First-principles data

crystal	case	functional	remark	result
clean TiN(100)	reaction Ru(tmm)(CO)3 → Ru(tmm)(CO)2* + CO* (Ru(tmm)(CO)3 = tricarbonyl(trimethylenemethane)ruthenium) at a full inhibitor layer of bis(dimethylamino)dimethylsilane (bound by SiMe2(NMe2)2 → SiC4H12N* + C2H6N*; 1.1 per nm²), lateral cell area 1.78 nm², under 10 Pa of gas	transition-state theory on r2SCAN+rVV10	not checked against measurements; its electronic state is in doubt; no saddle was found; the product can fall back, so it assumes a further step that takes 1 s; the products lie above the transition state; with estimated vibrations	log10 of the net rate per site in s⁻¹, ignoring competing reactions (150 °C) -16.7; log10 of the net rate per site in s⁻¹, ignoring competing reactions (250 °C) -16.1; log10 of the net rate per site in s⁻¹, ignoring competing reactions (350 °C) -15.7
amorphous Al₂O₃ with 7.2 OH/nm²	reaction C4H11Si* + H* → C4H10 + H2Si* at a full inhibitor layer of butylsilane (bound by SiH3(nBu) + H* → SiC4H11* + H2; 2.7 per nm²), slab cell with a surface area of 1.11 nm²	transition-state theory on optB88-vdW//r2SCAN+rVV10	r2SCAN+rVV10 missed its lab check on layers' densities and losses; one patch of a glass that a learned potential made; the loss may only thin the layer; the slab has a lower form; with estimated vibrations	log10 of the net rate per site in s⁻¹, ignoring competing reactions (150 °C) -6.5; log10 of the net rate per site in s⁻¹, ignoring competing reactions (250 °C) -2.8; log10 of the net rate per site in s⁻¹, ignoring competing reactions (350 °C) -0.3; log10 of the net rate per site in s⁻¹, ignoring competing reactions (450 °C) 1.6
H-terminated Si(110) (one H per top-layer Si atom)	reaction GeH4 → GeH3* + H* (opening one of the surface's Si-Si bonds), lateral cell area 1.25 nm², under 10 Pa of gas	transition-state theory on ωB97M-V//r2SCAN+rVV10	r2SCAN+rVV10 missed its lab check on sticking probabilities; the product can fall back, so it assumes a further step that takes 1 s; with estimated vibrations	log10 of the net rate per site in s⁻¹, ignoring competing reactions (150 °C) -30.1; log10 of the net rate per site in s⁻¹, ignoring competing reactions (250 °C) -24.0; log10 of the net rate per site in s⁻¹, ignoring competing reactions (350 °C) -19.8; log10 of the net rate per site in s⁻¹, ignoring competing reactions (450 °C) -16.9
bare Cu(111) slab	reaction Hf(NMe2)4 → C8H23HfN4* + H* (by C-H scission; Hf(NMe2)4 = tetrakis(dimethylamido)hafnium) at a full inhibitor layer of hexanethiol (bound by HexSH → C6H13S* + ½ H2; 6.1 per nm²), lateral cell area 1.48 nm², under 10 Pa of gas	transition-state theory on optB88-vdW//r2SCAN+rVV10	not checked against measurements; a surface atom is drawn up, over an unknown barrier; an inhibitor lifts off the surface, over an unknown barrier; from a constrained structure, not a true saddle; includes a rearrangement of the surface; the final products' energy is unknown; with estimated vibrations	log10 of the net rate per site in s⁻¹, ignoring competing reactions (150 °C) -42.2; log10 of the net rate per site in s⁻¹, ignoring competing reactions (250 °C) -35.2; log10 of the net rate per site in s⁻¹, ignoring competing reactions (350 °C) -30.4
amorphous Si₃N₄ surface with 4.3 NH₂ nm⁻² and 4.3 NH nm⁻²	reaction [C5H7O2]* + Ru(EtCp)2 → EtCp* + [C5H7O2]Ru(EtCp) (Ru(EtCp)2 = bis(ethylcyclopentadienyl)ruthenium) at a full inhibitor layer of acetylacetone (enol) (bound by Hacac + NH2* → C5H7O2* + NH3; 3.4 per nm²), less one molecule per cell,, lateral cell area 1.16 nm², under 10 Pa of gas	transition-state theory on rev-vdW-DF2//r2SCAN+rVV10	not checked against measurements; from a constrained structure, not a true saddle; its edge-sharing tetrahedra may be unusually reactive; one patch of a glass that a learned potential made; the final products' energy is unknown; the slab has a lower form; with estimated vibrations	log10 of the net rate per site in s⁻¹, ignoring competing reactions (150 °C) -69.6; log10 of the net rate per site in s⁻¹, ignoring competing reactions (250 °C) -56.5; log10 of the net rate per site in s⁻¹, ignoring competing reactions (350 °C) -47.7
amorphous SiO₂ with 4.1 OH/nm²	reaction [C4H9O3P]H* + HfCl4 → [C4H9O3P]HfCl3* + HCl at a full inhibitor layer of butylphosphonic acid (bound by BuPO3H2 + OH* → PC4H10O3* + H2O; 3.4 per nm²), less one molecule per cell,, lateral cell area 1.45 nm², under 10 Pa of gas	transition-state theory on optB88-vdW//r2SCAN+rVV10	not checked against measurements; from a constrained structure, not a true saddle; one patch of a glass that a learned potential made; the constraint may raise the top; the products lie above the transition state; the separated products may be too high; the slab has a lower form; with estimated vibrations	log10 of the net rate per site in s⁻¹, ignoring competing reactions (150 °C) 1.6; log10 of the net rate per site in s⁻¹, ignoring competing reactions (250 °C) 3.9; log10 of the net rate per site in s⁻¹, ignoring competing reactions (350 °C) 4.1
bare Ru(0001) slab	reaction [C4H9S]* + HfI4 → I* + [C4H9S]HfI3 at a full inhibitor layer of butanethiol (bound by BuSH → C4H9S* + ½ H2; 5.7 per nm²), lateral cell area 1.57 nm², under 10 Pa of gas	transition-state theory on r2SCAN+rVV10	not checked against measurements; a higher saddle may lie on the way; an inhibitor lifts off the surface, over an unknown barrier; from a constrained structure, not a true saddle; includes a rearrangement of the surface; the separated products may be too high; the top may be a constrained point on the way into the layer; with estimated vibrations	log10 of the net rate per site in s⁻¹, ignoring competing reactions (150 °C) -25.8; log10 of the net rate per site in s⁻¹, ignoring competing reactions (250 °C) -21.2; log10 of the net rate per site in s⁻¹, ignoring competing reactions (350 °C) -18.0
bare W(110) slab	reaction [C5H14NSi]* + Mo(NMe2)4 → NMe2* + [C5H14NSi]Mo(NMe2)3* (Mo(NMe2)4 = tetrakis(dimethylamido)molybdenum) at a full inhibitor layer of (dimethylamino)trimethylsilane (bound by SiMe3(NMe2) → SiC5H14N* + ½ H2; 2.0 per nm²), lateral cell area 1.48 nm², under 10 Pa of gas	transition-state theory on rev-vdW-DF2//r2SCAN+rVV10	not checked against measurements; with estimated vibrations	log10 of the net rate per site in s⁻¹, ignoring competing reactions (150 °C) -33.2; log10 of the net rate per site in s⁻¹, ignoring competing reactions (250 °C) -28.0; log10 of the net rate per site in s⁻¹, ignoring competing reactions (350 °C) -24.5
amorphous TiO2 with 4.1 OH per nm²	reaction O-H* + Ru(EtCp)2 → O-Ru(EtCp)* + EtCpH (Ru(EtCp)2 = bis(ethylcyclopentadienyl)ruthenium) at a full inhibitor layer of butanethiol (bound by BuSH + OH* → C4H9S* + H2O; 2.7 per nm²), 1.46 nm² cell, gas at 10 Pa	transition-state theory on optB88-vdW//r2SCAN+rVV10	not checked against measurements; an unconfirmed saddle; one patch of a glass that a learned potential made; the separated products may be too high; with estimated vibrations	log10 of the net rate per site in s⁻¹, ignoring competing reactions (150 °C) -16.8; log10 of the net rate per site in s⁻¹, ignoring competing reactions (250 °C) -13.4; log10 of the net rate per site in s⁻¹, ignoring competing reactions (350 °C) -11.4
a-MoO₃ surface (4.1 OH nm⁻²) representing the native oxide of molybdenum	reaction O-H* + Ru(tmm)(CO)3 → O-Ru(CO)3(tmm·H)* (Ru(tmm)(CO)3 = tricarbonyl(trimethylenemethane)ruthenium) at a full inhibitor layer of 3-hexyne (bound by hexyne + H* → C6H11*; 2.7 per nm²), lateral cell area 1.46 nm², under 10 Pa of gas	transition-state theory on HSE06-D3(BJ)//r2SCAN+rVV10	not checked against measurements; a structure isn't fully relaxed; from a constrained structure, not a true saddle; one patch of a glass that a learned potential made; the product can fall back, so it assumes a further step that takes 1 s; with estimated vibrations	log10 of the net rate per site in s⁻¹, ignoring competing reactions (150 °C) -20.5; log10 of the net rate per site in s⁻¹, ignoring competing reactions (250 °C) -19.2; log10 of the net rate per site in s⁻¹, ignoring competing reactions (350 °C) -18.2
W native oxide, modeled as a-WO₃ with 4.1 OH/nm²	reaction [C2H3O2]* + Ru(tmm)(CO)3 → [C2H3O2]Ru(tmm)(CO)2* + CO (Ru(tmm)(CO)3 = tricarbonyl(trimethylenemethane)ruthenium) at a full inhibitor layer of acetic acid (bound by AcOH + OH* → C2H3O2* + H2O; 3.4 per nm²), lateral cell area 1.46 nm², under 10 Pa of gas	transition-state theory on r2SCAN+rVV10	not checked against measurements; an unconfirmed saddle; one patch of a glass that a learned potential made; with estimated vibrations	log10 of the net rate per site in s⁻¹, ignoring competing reactions (150 °C) -16.3; log10 of the net rate per site in s⁻¹, ignoring competing reactions (250 °C) -13.3; log10 of the net rate per site in s⁻¹, ignoring competing reactions (350 °C) -11.3
bare Mo(110) slab	reaction BuNH2 → C4H10N* + H* (by N-H scission; BuNH2 = butylamine), lateral cell area 1.12 nm², under 10 Pa of gas	transition-state theory on r2SCAN+rVV10	this method missed its lab check on sticking probabilities; assumes that the H is carried off; with estimated vibrations	log10 of the net rate per site in s⁻¹, ignoring competing reactions (150 °C) 4.5; log10 of the net rate per site in s⁻¹, ignoring competing reactions (250 °C) 4.4; log10 of the net rate per site in s⁻¹, ignoring competing reactions (350 °C) 4.4; log10 of the net rate per site in s⁻¹, ignoring competing reactions (450 °C) 4.4
hydroxylated m-ZrO₂(1̄11) with 4.5 bridging OH/nm²	reaction [C4H10O3P]H* + MoO2Cl2 → [C4H10O3P]MoO2Cl* + HCl at a full inhibitor layer of butylphosphonic acid (bound by BuPO3H2 + OH* → PC4H10O3* + H2O; 4.5 per nm²), lateral cell area 1.33 nm², under 10 Pa of gas	transition-state theory on optB88-vdW//r2SCAN+rVV10	not checked against measurements; a chelated product may be lower; an unconfirmed saddle; the reference layer relaxed to a lower form; the separated products may be too high; with estimated vibrations	log10 of the net rate per site in s⁻¹, ignoring competing reactions (250 °C) -2.5; log10 of the net rate per site in s⁻¹, ignoring competing reactions (400 °C) -2.0; log10 of the net rate per site in s⁻¹, ignoring competing reactions (550 °C) -1.6
amorphous HfO2 with 6.7 OH per nm²	reaction [C5H7O2]* + HfI4 → I* + [C5H7O2]HfI3* at a full inhibitor layer of acetylacetone (enol) (bound by Hacac + OH* → C5H7O2* + H2O; 3.3 per nm²), less one molecule per cell,, 1.19 nm² cell, gas at 10 Pa	transition-state theory on optB88-vdW//r2SCAN+rVV10	not checked against measurements; from a constrained structure, not a true saddle; one patch of a glass that a learned potential made; the constraint may raise the top; the product can fall back, so it assumes a further step that takes 1 s; with estimated vibrations	log10 of the net rate per site in s⁻¹, ignoring competing reactions (150 °C) -16.1; log10 of the net rate per site in s⁻¹, ignoring competing reactions (250 °C) -14.9; log10 of the net rate per site in s⁻¹, ignoring competing reactions (350 °C) -14.9